the reaction SiCl2N(CH3)2* → SiClN(CH3)2* + Cl* on Co/Si-terminated CoSi(100) / harmonic transition-state theory on r2SCAN+rVV10//rev-vdW-DF2 (remark: the same calculation in rev-vdW-DF2 missed its lab check on barriers; the slab's lower magnetic state isn't used) / log10(kf/s⁻¹) at 200 °C 7.2 / log10(kf/s⁻¹) at 300 °C 8.2 / log10(kf/s⁻¹) at 400 °C 8.9 / log10 of the reverse rate coefficient in s⁻¹ per surface site at 300 °C, for unit coverages of the reacting species 8.8
β-Si3N4(0001) with 6.0 NH2 and 6.0 NH per nm², O atom (in C4H8O; bonded to C, and to Si of the surface) of reacted butanal (turned into C4H10NO (with NH2 from the slab, on Si)), coverage 0.67 per nm² / PBEsol ΔSCF on r2SCAN+rVV10 geometries (remark: not checked against measurements; other products may be lower) / core-level O 1s binding-energy shift (relative to O bonded to C in gaseous butanal) -2.40 eV
gas-phase dissociative electron attachment e⁻ + B(vinyl)3 → B(vinyl)2 + C2H3⁻ / ωB97M-V//ωB97X-D3(BJ) (remark: not checked against measurements) / minimum energy thermochemically required for the reaction at 0 K 3.90 eV
hydroxylated α-cristobalite SiO2(101) with 4.9 single silanols per nm², reaction O-HfCl3* + MeOH → O-HfCl2(OMe)* + HCl (co-reactant's ligand exchange; following O-H* + HfCl4 → O-HfCl3* + HCl; the grafted Hf is bonded to one O and one OH of the surface), A = 1.63 nm² per surface cell / r2SCAN+rVV10 / Bader partial charge of the reacting hafnium atom at the transition state 2.61 e / Bader partial charge of the reacting chlorine atom at the transition state -0.66 e / Bader partial charge of the reacting oxygen atom at the transition state -1.21 e / Bader partial charge of the reacting hydrogen atom at the transition state 0.56 e
amorphous gallium zinc oxide with an atomic Ga:Zn ratio of 1:1, Ga atom (bonded to 5 O; 3.72 Å from the defect) at interstitial H (charge +1; as a hydroxyl; nearest metals Ga at 2.4 Å, Ga at 2.4 Å, Ga at 2.9 Å, Ga at 3.1 Å and Ga at 3.7 Å) / LAK on r2SCAN geometries (remark: such values missed their lab check; a learned potential made the glass) / ⁷¹Ga quadrupole coupling constant (C_Q) -9.8 MHz
Al/Ta co-doped tetragonal ZrO2 (P42/nmc) with 6.25% Al and 6.25% Ta on the cation sites, epitaxial constraint: polar phase (001), biaxial strain 0%, orientation of lowest energy for this phase, 1 SQS, Zr28Al2Ta2O64 / r2SCAN+rVV10 (remark: not checked against measurements; the tetragonal cell is distorted, and is tetragonal only on average) / shortest axis of the pseudocubic unit cell 5.019 Å / intermediate pseudocubic lattice parameter 5.067 Å / longest cell edge in the pseudocubic setting 5.273 Å
In-Ga-Zn oxide (amorphous, 5:1:6 metal atomic ratio), O atom (neighbours Zn at 1.93 Å (which has 3 O), Zn at 2.03 Å (4 O), In at 2.06 Å (4 O), Zn at 2.15 Å (4 O); 2.59 Å from the defect) at interstitial H (charge -1; as H on metal; nearest metals Zn at 1.7 Å, Zn at 1.7 Å, Zn at 1.8 Å, In at 2.9 Å and Zn at 3.3 Å) / r2SCAN ΔSCF (remark: not checked against measurements; a learned potential made the glass; usually not the lowest form at this charge; includes a lasting rearrangement of the glass; without the cell's charged background, about 0.2 eV higher per unit of positive charge) / XPS chemical shift ΔEb of the O 1s level relative to its mean in the defect-free film 0.22 eV
gas-phase dissociative ionization e⁻ + SnF4(NMe3) → SnF4⁺ + NMe3 + 2 e⁻ / PBE0-D3(BJ)//ωB97X-D3(BJ) (remark: not checked against measurements) / minimum energy thermochemically required for the reaction at 0 K 15.25 eV
single molybdenum atom on the (111) face of aluminum / transition-state theory on PBEsol with r2SCAN+rVV10's prefactor (remark: the same calculation in r2SCAN+rVV10 missed its lab check on barriers; functionals disagree on its spin; the prefactor is assumed, and may be tenfold off) / rate constant kex(25 °C) per path for exchange with a surface atom 5.2e+10 s⁻¹ / rate constant kex(100 °C) per path for exchange with a surface atom 1.2e+11 s⁻¹
SiMe3Cl adsorbed on Ru(0001), with a quarter layer of O in hcp hollows (2×2), coverage 0.99 per nm², reacted: split into SiC3H9 (on O) and Cl (on Ru), 1 Si-Cl bond opened / vdW-DF2 (remark: not checked against measurements; other products may be lower) / energy of reactive adsorption from the gas phase, negative for exothermic adsorption -1.51 eV
fcc Ir(111) with one adsorbed Ti atom per cell, 102 Å² surface cell / LAK + Boltzmann transport (remark: the same calculation in r2SCAN missed its lab check) / complement of the specularity parameter, 1 - p (0 for specular scattering) 0.699 / surface-scattering contribution to the resistivity–thickness product per surface, thick-film limit 4.14 μΩ cm nm / effective diffuse-scattering area per defect 22.6 Å² / Δ(ρd) at 1 defect/nm², relative to the clean surface 1.34 μΩ cm nm
gas-phase dissociation InMeBr2 → InBr2 + CH3 / r2SCAN-D4//ωB97X-D3(BJ) (remark: not checked against measurements) / bond dissociation energy at 0 K 2.33 eV
isolated TiO2(101) slab of 4 cation layers cleaved from bulk anatase (I41/amd), double-sided adsorption, 2 NH3 per side per (2×1) cell of 39 Å² / r2SCAN+rVV10 (remark: not checked against measurements) / percentage change from bulk in the separation of cation layers 1 and 2 (labelled from the surface inwards, mean of upper and lower faces) 0.4 % / percentage change from bulk in the separation of cation layers 2 and 3 (labelled from the surface inwards, mean of upper and lower faces) -0.4 %
SiCHCH2* dissociation to CH2CH* + Si* at the (111) surface of copper / harmonic transition-state theory on rev-vdW-DF2 (remark: this method missed its lab check on barriers; the saddle has no imaginary mode on a rigid slab) / log10(kf/s⁻¹) at 200 °C 2.4 / log10(kf/s⁻¹) at 300 °C 4.0 / log10(kf/s⁻¹) at 400 °C 5.2 / log10 of the reverse rate coefficient in s⁻¹ per surface site at 300 °C, for unit coverages of the reacting species 12.3
low-density amorphous structure of InGaZnO4 at 5.53 grams per cubic centimetre, In atom (neighbours O at 2.05, 2.08, 2.11, 2.20 and 2.25 Å; nearest metal Zn at 3.01 Å; 4.55 Å from the defect) at an O vacancy (charge +1; the missing O was bonded to 3 In and 1 Ga; nearest metals In at 1.8 Å, Ga at 2.0 Å, In at 2.5 Å, In at 2.6 Å and Zn at 3.2 Å) / r2SCAN (remark: a learned potential made the glass; this form is never the stable one in HSE06) / s contribution to the local spin moment in the PAW sphere 0.002 electrons / p component of the local spin magnetization in the PAW sphere 0.000 electrons / d spin density integrated over the atom's PAW sphere 0.001 electrons
amorphous HfO2 sandwiched between two Ru(0001) electrodes, Hf atom (bonded to 6 O at 2.01 to 2.23 Å; 3.1 Å into the amorphous HfO2 from the electrode's outer plane) in a stack / PBEsol ΔSCF on r2SCAN geometries (remark: atoms' shifts narrowly missed their lab check; one small model of the interface; the stack has a lower, rebuilt form; the shift's zero is unsure by a few tenths of an eV; the frozen core made Hf's shifts 21% too large in test molecules) / hafnium 4f binding energy minus its average over the amorphous HfO2 region 3 to 5.5 Å away from the metal -0.16 eV / initial-state component of the Hf 4f BE shift (vs. mean BE 3–5.5 Å from the metal in a-HfO2) -0.09 eV / core-hole screening contribution to the Hf 4f shift with respect to the average line in the amorphous HfO2 between 3 and 5.5 Å from the metal -0.07 eV